{"formula": "YScAlN3", "sg": "P3m1", "xc": "HSE06", "computed widest DOS gap near the Fermi level E_F [eV]": 1.034, "computed highest occupied to lowest unoccupied eigenvalue gap [eV]": 1.034}
{"formula": "Sn2Au9Ca3", "sg": "C2/m", "xc": "r2SCAN", "atomic volume [Å³ per atom]": 21.8}